- Ti₂N₂S in #139: SG4 (remark: without LO-TO splitting) ω_max(Γ) 651 cm-1